First-principles data

cubic CaSiF6 [Fm-3m], interstitial Al / r2SCAN / voltage on addition of one Al atom -0.67 V / effective volume of one added aluminum atom -18.1 Å³ / change in total magnetic moment of the cell on adding one Al atom 1 Bohr magnetons
orthorhombic Ti5Ge4 [Pnma], interstitial Al / r2SCAN / voltage on addition of one Al atom -1.03 V / effective volume of one added aluminum atom 23.9 Å³ / change in total magnetic moment of the cell on adding one Al atom 0.00 Bohr magnetons